formula & space group & functional & G [GPa] & modulus of elasticity [GPa] \\
\hline
Ba2CdPb & Fm-3m & DFT-r2SCAN & 17.5 & 43 \\
ScB3C & Cmmm & DFT-r2SCAN & 122 & 294 \\
Rh2MnIn & Fm-3m & DFT-r2SCAN & 82 & 212 \\
HfAl2 & P6/mmm & DFT-r2SCAN & 75 & 187 \\
K2Te5 & Cmce & r2SCAN+rVV10 & 7 & 19 \\
cubic PbVO3 & - & DFT-PBE & 81 & 212 \\
TlHgSbTe3 & Cmcm & r2SCAN+rVV10 & 16 & 41 \\
TiCuSi2 & P4/nmm & DFT-r2SCAN & 99 & 241 \\